Calculated properties

* Co(tmeda)(CH3)Cl adsorbed on Co(0001), tmeda: tetramethylethylenediamine: rev-vdW-DF2 (remark: some starts fell apart, so it may be short-lived) total net Bader charge summed over the adsorbate atoms 0.02 e, change in work function due to adsorption of one adsorbate per 1.33 nm² -1.83 eV, highest adsorbate normal-mode frequency (harmonic approximation) 3058 1/cm